DFT results

Calculations on tetragonal Pb$_{5}$SnSe$_{3}$S$_{3}$ (P4/mmm) with PBEsol yield an elastic constant C44 of 17.18 GPa, a Poisson's ratio (Hill average) of 0.273, a longitudinal speed of sound in a polycrystal of 3.553 km/s, a transverse speed of sound in a polycrystal of 1.986 km/s and an elastic Debye temperature of 220.1 K.
Calculations on YNi4Cd (F-43m) (-1% biaxial strain in the (001) plane) with LDA yield a density of states within about 0.2 eV of the Fermi level of 0.770 states/eV per atom.